First-principles data

## trigonal Cd₂Zn₂S₃Se [P3m1], (0001) biaxial strain, ε = +3%
PBEsol results
lattice strain Δd/d_0 of the (0001) planes: -2.193 %

## rhombohedral Cs₆OBr₄ [R3̄c], (0001) biaxial strain, ε = +1.6%
PBE results
lattice strain Δd/d_0 of the (0001) planes: -0.794 %